DFT results

adsorbate-free Ru (0001) facet, surface Ru atom (bonded to 9 Ru, and to O and C of the adsorbate; level with the adsorbate-free surface's top heavy atom; one of 4 alike) beside intact adsorbed dicobalt hexacarbonyl tert-butylacetylene, adsorbate coverage of 0.63 per nm² by RPBE ΔSCF on r2SCAN+rVV10 geometries (remark: its lab check passed, but had no case like this; partly dissociated, with a bond stretched by over 18%) => Ru 3d5/2 core-level binding energy relative to EF (calibrated against one experimental peak) 279.88 eV, Ru 3d5/2 binding energy shift relative to the substrate peak -0.11 eV